When Cu₈Ag (C2/m) is calculated with LDA (remark: doubtful: it includes the strain energy of another functional's geometry), the energy relative to the P-31m structure is -7.68 meV/atom.